With HSE06 (relaxed in HSE06), we obtain for substitutional N on the O site in amorphous Ga-Zn-O (Ga:Zn = 5:1) (3-fold O site, pre-defect bonds to Ga of 1.79/1.88/1.91 Å) (remark: a learned potential made the glass; not checked against measurements, and a related check on crystals missed; one site in one model) a transition level below conduction band (+1/0) of 1.90 eV, a transition level below conduction band (0/-1) of 1.84 eV, a transition level above valence band (+1/-1) of 1.50 eV, a transition level above valence band (+1/0) of 1.47 eV and a transition level above valence band (0/-1) of 1.53 eV.

With ωB97M-V/SMD//B3LYP-D4, we obtain for H2O2-mediated Ga–O bond scission in the Ga2O3 model cluster Ga(OH)F(H2O)-OGa(OH)2(H2O) in water without cleavage of the etchant's O–O bond (3 additional explicit water molecules, 1 M etchant, pathway in which the metal first binds the incoming group) (remark: this method missed its lab check; the change with temperature is unreliable; the metal has fewer neighbors than in many solids, so may react far more easily than its film; the metal may hold too few waters; ωB97M-V's barriers on metals are below measured ones; forms with a further bridge, which can be much lower, were left out) a Gibbs energy barrier at 80 °C (largest rise from the reactants or any minimum reached first) of 55.0 kJ/mol and a log10 of the Eyring rate per bond in s⁻¹ (80 °C, 1 mol/L of etchant) of 4.7.

With ωB97M-V/SMD//B3LYP-D4, we obtain for Si-H bond cleavage in Si(OSiH3)3-H (cluster model of Si native oxide) by aqueous NH2O⁻ (3 additional explicit H₂O, etchant at 1 mol L⁻¹, alternative pathway (associative) rather than the lowest found) (remark: this method missed its lab check) a Gibbs energy barrier at 25 °C (largest rise from the reactants or any minimum reached first) of 63.0 kJ/mol.

Calculations on C on Zn's site in wurtzite ZnO (P63mc) (in the growth that favours it most, with chemical potentials relative to the elements of 0 eV for C and -0.99 eV for Zn) with r²SCAN with HSE06 band edges (remark: not checked against measurements) yield a formation energy with Fermi level at valence band top (charge +2) of -1.11 eV and a formation energy with Fermi level in mid gap of 1.43 eV.

With r²SCAN ΔSCF on r²SCAN+rVV10 geometries, we obtain for an O atom (in C5MoO5; bonded to C; accepting an H bond from O; one of 4 alike) of the adsorbed product of the step Mo(CO)6 → Mo(CO)5* + CO on hydroxylated α-cristobalite SiO2(101) (single silanols, 4.9 OH/nm²) (adsorption density 0.61 nm⁻²) (remark: its lab check passed, but had no case like this; the product may have lower forms) a core-level O 1s binding energy (from the vacuum level of the adsorbate-free surface, calibrated to one measured line) of 538.74 eV, a core-level O 1s binding-energy shift (relative to the substrate's own line) of 0.77 eV, an initial-state part of the O 1s shift (relative to the substrate's own line) of 1.59 eV and a final-state (screening) part of the O 1s shift (relative to the substrate's own line) of -0.82 eV.

With r²SCAN+rVV10, we obtain for the 12-cation-layer rutile (P42/mnm) TiO2(001) slab in vacuum (adsorbate-free) (remark: not checked against measurements) a mean bond length in cation layer 1 (counted from the surface, mean of both faces) of 1.820 Å, a mean bond length in cation layer 2 (counted from the surface, mean of both faces) of 1.927 Å, a mean bond length in cation layer 3 (counted from the surface, mean of both faces) of 1.922 Å, a mean bond length in cation layer 4 (counted from the surface, mean of both faces) of 1.939 Å, a mean bond length in cation layer 5 (counted from the surface, mean of both faces) of 1.938 Å and a mean bond length in cation layer 6 (counted from the surface, mean of both faces) of 1.942 Å.

Calculations on the band of the antisymmetric Mo-O stretch of O bonded to Mo (one mode per cell) at the reacting site after the step Si-H* + MoO2Cl2 → Si-MoO2Cl* + HCl on Si0.5Ge0.5(100)-(2×1):H (one H bonded to each dimer atom) (A_cell = 1.2 nm²) with r²SCAN+rVV10 (remark: one random arrangement of the alloy; the product may have lower forms) yield a mean length of the stretching bonds of 1.690 Å and a Cartesian force constant between the bond's two atoms (along the bond) of 48.1 eV/Å².

Calculations on thermal ALD of RuAl on Al-terminated RuAl(100) from [RuCl2(CO)3]2, then Al(N(CH3)2)3, then H2 (doses: 10 Pa for 2 s then 100 Pa for 10 s then 100 Pa for 10 s, with 5 s purges) with a mean-field microkinetic model on r²SCAN+rVV10//rev-vdW-DF2 (worse than guessing on published processes) (remark: this model missed its lab check; growth from the precursor alone may be false; the model has no sink for the precursor's carbon, so any that stays limits growth; no growth of RuAl, with solid Al2O3 favoured; that may be false, as this functional puts deposition too far uphill; the co-reactant alone keeps depositing its own metal; not yet steady) yield a net Al growth per cycle (400 °C) of 0.00 atoms/nm² and a net Ru growth per cycle (400 °C) of 0.0089 atoms/nm².

Calculations on an isolated pair of neutral B and Al atoms (lowest electronic state found, relative to the separate atoms) with scalar-relativistic CCSD(T) (remark: not checked against measurements) yield an interaction energy (1.3 Å apart) of 7.287 eV, an interaction energy (1.4 Å apart) of 4.002 eV, an interaction energy (1.5 Å apart) of 1.721 eV, an interaction energy (1.6 Å apart) of 0.201 eV and an interaction energy (1.8 Å apart) of -1.338 eV.

Calculations on a Si atom (bonded to H and 3 Cl, and to O of the surface) of intact adsorbed SiHCl3 on pristine α-Al2O3(0001) (adsorption density 0.73 nm⁻²) with r²SCAN on r²SCAN+rVV10 geometries (remark: at best metastable, as a reacted form is lower; a bond of the surface opens) yield a Bader charge of Si (ground state) of 2.93 e, a Bader charge of Si (with the core hole, counting its charge) of 2.37 e and an adsorbate's gain of Bader electrons with the core hole (which overstates the charge transfer) of 0.31.

Calculations on an O atom (bonded to 2 In, 1 Ga and 1 Zn at 2.03 to 2.29 Å) in amorphous InGaZnO4 of low density (5.24 g/cm³) (defect-free, quenched sample 5) with LAK on r²SCAN geometries (remark: such values missed their lab check; a learned potential made the glass) yield a quadrupole coupling C_Q of ¹⁷O of -1.82 MHz.

Calculations on the etch step *WOF + *F → WOF2(g) (the W is an adatom, and takes F from the terrace) on W(110) with a terrace F coverage of 3.5 nm⁻² (A = 1.13 nm² per surface cell) with rev-vdW-DF2//r²SCAN+rVV10 (remark: not checked against measurements; a structure isn't fully relaxed; its electronic state is in doubt; the open-shell product is less sure) yield a reaction energy (to the separated products) of 5.14 eV and a desorption energy of the gaseous product of 4.62 eV.

With HSE06, we obtain for a substitutional arsenic impurity at the silicon site in beta-trisilicon tetranitride (total magnetic moment 1 μB for q = -4 and 0 μB for q = -5) (remark: it has rearranged away from the named sites; one charge is never the lowest (negative U); an unsure charge correction; such values missed their lab check) a relaxation energy (charge -4, from the geometry of charge -5) of 0.86 eV, a Huang Rhys factor (charge -4, from the geometry of charge -5) of 23, an effective phonon energy (charge -4, along the -4/-5 configuration coordinate) of 30 meV, a relaxation energy (charge -5, from the geometry of charge -4) of 1.33 eV, a Huang Rhys factor (charge -5, from the geometry of charge -4) of 27 and an effective phonon energy (charge -5, along the -4/-5 configuration coordinate) of 45 meV.

Calculations on MoCl5 adsorbed on a full inhibitor layer of p-toluidine (bound by toluidine → C7H8N* + ½ H2; 2.0 per nm²) on bare Mo(110) surface (slab cell with a surface area of 1.54 nm²) with r²SCAN+rVV10 (remark: the adsorbed precursor is ionized, so this holds only at about one per cell) yield a shortest distance from the molecule's Cl to an inhibitor's H of 2.23 Å, a height of the precursor's Mo above the undisturbed layer's top heavy atom of 3.1 Å and a net Bader charge of the adsorbed molecule of -1.06 e.

Calculations on δ-Ni5Ga3 (relaxed using the r2SCAN functional, c the shortest axis and b the longest) with PBEsol yield a ballistic conductance per area (across the (001) plane) of 0.592 ×10¹⁵ S/m², a ballistic conductance per area (across the (100) plane) of 0.642 ×10¹⁵ S/m², a ballistic conductance per area (across the (010) plane) of 0.498 ×10¹⁵ S/m², a ballistic conductance per area (across the (110) plane) of 0.574 ×10¹⁵ S/m², a ballistic conductance per area (across the (101) plane) of 0.597 ×10¹⁵ S/m² and a ballistic conductance per area (across the (011) plane) of 0.585 ×10¹⁵ S/m².

With ωB97M(2)//PBE0-D3(BJ), we obtain for the gas-phase reaction BiH2(SiMe3) → BiH2 + SiMe3 (remark: not checked against measurements) a bond dissociation enthalpy at 298 K of 234.3 kJ/mol.

Calculations on the gas-phase protolysis MoH2Cp2 + CH3OH → MoH2(CH3O)Cp + CpH with r²SCAN-D4//ωB97X-D3(BJ) (remark: the same calculation in ωB97M-V missed its lab check on transition metals' reaction enthalpies) yield a reaction enthalpy at 298 K of 129.6 kJ/mol.

With rev-vdW-DF2 with HSE06 band edges, we obtain for a substitutional silver impurity at the germanium site in GeSi3 (P-4m2, no. 115) (chemically ordered alloy, elemental reservoirs (Δμi = 0 for all species)) (remark: not checked against measurements) a formation energy with Fermi level in mid gap of 2.41 eV and a most stable charge with Fermi level in mid gap of 0.00 e.

With PBEsol, we obtain for pseudomorphic Zn/Pd(110) (remark: the same calculation in r2SCAN+rVV10 missed its lab check on wetting) an energy per atom to add monolayer 1 from the unstrained bulk metal (negative if it wets) of -1.50 eV, an energy per atom to add monolayer 2 from the unstrained bulk metal of 0.11 eV, an energy per atom to add monolayer 3 from the unstrained bulk metal of -0.21 eV, a change in surface energy from the first monolayer, against the bulk metal of -2.27 J/m², a binding energy per atom of the first monolayer against free atoms (positive if bound) of 3.09 eV and an energy per atom to bury the first monolayer under the substrate's top layer of 0.18 eV.

Calculations on AlH adsorbed on Pt(111) with rev-vdW-DF2 (remark: this method missed its lab check) yield a formation energy (against Al(s) and H2(g)) of -2.06 eV.

Calculations on HCN adsorbed on Si-terminated ZrSi2(021) (axes c < a < b) with rev-vdW-DF2 yield a zero-point energy change on adsorption of 0.07 eV, a net Bader charge on the adsorbate of -2.13 e, a work function change on adsorption (one adsorbate per 0.92 nm²) of -0.33 eV and a highest harmonic wavenumber of the adsorbate of 2975 cm-1.

With rev-vdW-DF2, we obtain for an ordered monolayer of the phosphonic acid C11H25O3P (R-PO(OH)2 → RPO3H* + H*, R = undecyl, H* on a surface anion) on clean monoclinic HfO2(-111) (grafting density 4.58 molecules/nm², 2 per simulation cell) (remark: this kind of calculation missed its lab check; such changes were mostly too negative; a proton has passed between the heads, so the equation gives their average form) a change in work function on coating (the step in the vacuum level, with no band bending) of -1.33 eV.

With LDA on PBEsol geometries, we obtain for randomly distributed N interstitials in copper dialuminide (I4/mcm, no. 140) (defect-to-lattice-site ratio 2.9:100) a density of states at the Fermi level of 0.32 states/(eV atom).

With ωB97M(2) with measured sublimation enthalpies and rev-vdW-DF2's formation energy of the solid, we obtain for the reaction Ta(CH3O)5(g) + 2 SiH4(g) → TaSi2(s) + 5 CO(g) + 23/2 H2(g) (remark: the same calculation in ωB97M-V missed its lab check) a reaction enthalpy at 298 K of 7.19 eV.

With HSE06 on r²SCAN geometries, we obtain for an O atom (neighbours Zn at 2.00 Å (which has 4 O), In at 2.10 Å (5 O), In at 2.11 Å (6 O), Zn at 2.13 Å (4 O); 2.59 Å from the defect) at an O vacancy (charge 0; the missing O was bonded to 2 In and 2 Zn; nearest metals In at 1.4 Å, Zn at 2.2 Å, Zn at 2.6 Å, Zn at 2.6 Å and In at 2.7 Å) in amorphous indium gallium zinc oxide with an atomic ratio of In:Ga:Zn = 5:1:6 (remark: such values missed their lab check; a learned potential made the glass) a quadrupole coupling C_Q of ¹⁷O of 1.99 MHz and a field-gradient asymmetry η of 0.46.

With r2SCAN, we obtain for InAs (F-43m) with Cd on 6.25% of the In sites (1.1×10²¹ cm⁻³) (periodic array of neutral dopants, at the undoped r2SCAN+rVV10 lattice, no spin-orbit coupling) (remark: the same calculation in HSE06 missed its lab check) a rise of the absorption edge (undoped host with as many holes in rigid bands) of 0.555 eV, an optical effective mass (undoped host with as many holes in rigid bands) of 0.499 m_e and a unscreened plasma energy (undoped host with as many holes in rigid bands) of 1.75 eV.

With RPBE, we obtain for moly disilicide (I4/mmm, no. 139) (structure type C11b, tensile axis [100], superposed hydrostatic tension held at 2 GPa, other stresses relaxed, hydrostatic state taken as zero stress and strain) (remark: not checked against measurements; in r2SCAN an instability sets in before the peak) an ideal tensile strength (first peak of the true stress) of 33.2 GPa and an engineering tensile strain at the peak stress of 15 %.

With r2SCAN, we obtain for off-center N_Al in Ru2Al3 (I4/mmm, no. 139) (Al (2a) site) (remark: it's magnetic in only some functionals) a relaxation volume (245-site supercell) of 0.5 Å³, a distance from the defect atom to the nearest Al atom of 1.93 Å, a displacement of the N defect atom from the center of its site of 1.46 Å, a Bader charge of the N defect atom of -1.34 e and a local magnetic moment of the N defect atom along the cell's of 0.27 μB.

Calculations on gaseous SnCl2(NEtMe)⁺ (singlet, cation of: dichloro(ethylmethylamido)tin) with ωB97X-D3(BJ) (remark: the ion is at best metastable) yield a zero-point energy of 3.109 eV.

Calculations on Ga on Nb's site in B-Nb2O5 (C2/c) (in the growth that favours it most, with chemical potentials relative to the elements of -3.64 eV for Ga and -7.36 eV for Nb) with r²SCAN with HSE06 band edges + a polaron self-interaction correction (remark: not checked against measurements) yield a formation energy with Fermi level at valence band top (charge -1) of 4.97 eV.

Calculations on the gas-phase reaction cyclo[CH2CHCHCH2CHCHCHCH] → cyclo[CHCHCHCHCHCHCHCH] + H2 with optB88-vdW//PBE0-D3(BJ) (remark: not checked against measurements) yield a reaction enthalpy at 298 K of 76.4 kJ/mol.

With r2SCAN, we obtain for a Ga atom (bonded to 4 O at 1.86 to 1.91 Å) in amorphous indium gallium zinc oxide with an atomic ratio of In:Ga:Zn = 3:1:1 (pristine structure from quench run 1) (remark: such values missed their lab check; a learned potential made the glass; the sign means little, as η is near 1) a quadrupole coupling C_Q of ⁷¹Ga of -8.8 MHz and a field-gradient asymmetry η of 0.90.